DFT results

ZrPdAg (I4mm)
functional: DFT (PBEsol)
V/N: 17.5 A^3/atom

AlRh2NiC (P4/mmm)
functional: HISS
V/N: 11.8 A^3/atom